Computed values

1. delta-H$_{3}$AlO$_{3}$: DFT-PBE computed E$_{gap}$ 5.73 eV
2. Mg$_{2}$HgS$_{2}$Se in P3m1, no. 156: vdW-DF computed E$_{gap}$ 0.72 eV